DFT results

MgRuB2 (Pnma); r2SCAN meta-GGA; enthalpy of formation: -0.23 eV/atom
K4CaSi2Se2S4 (C2); HSE06 hybrid DFT; enthalpy of formation: -1.33 eV/atom
NaSbTe3O12·H2O (P1); r2SCAN meta-GGA; enthalpy of formation: -1.20 eV/atom
Sr6O5 (P-1); r2SCAN+rVV10; enthalpy of formation: -2.69 eV/atom
NaSc7N7 (P4/mmm); DFT (PBEsol); enthalpy of formation: -1.84 eV/atom
TiW2In (P4/nmm); r2SCAN meta-GGA; enthalpy of formation: -0.03 eV/atom
Hf5ZrS8 (Cm); r2SCAN meta-GGA; enthalpy of formation: -1.71 eV/atom
Ce3O (P4/nmm); r2SCAN meta-GGA; enthalpy of formation: -1.47 eV/atom
TbP5O14 (P21/c); r2SCAN meta-GGA; enthalpy of formation: -2.54 eV/atom
Sc2WC2Br (P63/mmc); r2SCAN meta-GGA; enthalpy of formation: -0.81 eV/atom
MgNi2Ge2 (I4/mmm); r2SCAN meta-GGA; enthalpy of formation: -0.23 eV/atom
Co3Si (P63/mmc); r2SCAN meta-GGA; enthalpy of formation: -0.14 eV/atom
Li3Au (Fm-3m); r2SCAN meta-GGA; enthalpy of formation: -0.39 eV/atom
Ba8PdTa16O24(PO3)(PO4)15 (R3); r2SCAN meta-GGA; enthalpy of formation: -2.92 eV/atom
TlMg7RhSn15O40 (P1); HSE06 hybrid DFT; enthalpy of formation: -1.80 eV/atom
Rb2B10O14(OH)4·H2O (P-1); r2SCAN meta-GGA; enthalpy of formation: -2.23 eV/atom
Lu2Mn3O7 (Pnnm); r2SCAN meta-GGA; enthalpy of formation: -2.83 eV/atom
Ag2MgSiTe4 (I-42m); r2SCAN+rVV10; enthalpy of formation: -0.29 eV/atom
SrSn3F12 (C2); r2SCAN meta-GGA; enthalpy of formation: -2.95 eV/atom
Al3CrVSiO12 (P-1); r2SCAN meta-GGA; enthalpy of formation: -2.71 eV/atom
ZnSnP2 (P-42c); r2SCAN meta-GGA; enthalpy of formation: -0.27 eV/atom [experimental value: ZnSnP2 (I-42d): formation enthalpy = -86.6 kJ/mol, or -0.224 eV/atom]
Al3NbO4(PO4)2 (C2221); r2SCAN meta-GGA; enthalpy of formation: -2.89 eV/atom
Ga4SiS8 (F-43m); r2SCAN+rVV10; enthalpy of formation: -0.62 eV/atom
Ag3VO4 (C2/c); r2SCAN+rVV10; enthalpy of formation: -1.29 eV/atom
ScZr2N (Cmmm); r2SCAN meta-GGA; enthalpy of formation: -0.99 eV/atom
Ta3Au2C2 (R-3m); r2SCAN meta-GGA; enthalpy of formation: -0.50 eV/atom
LuHfF7 (P21/c); r2SCAN meta-GGA; enthalpy of formation: -4.21 eV/atom
Ir (C2/m); r2SCAN meta-GGA; enthalpy of formation: 0.07 eV/atom
PtSO4 (Im-3m); r2SCAN meta-GGA; enthalpy of formation: -0.86 eV/atom
Ni9CdInSnN3 (R3m); r2SCAN meta-GGA; enthalpy of formation: 0.04 eV/atom
CsLi3Pt8Al16 (R-3m); r2SCAN meta-GGA; enthalpy of formation: -0.89 eV/atom
TaNb8Te (P21/c); r2SCAN meta-GGA; enthalpy of formation: -0.05 eV/atom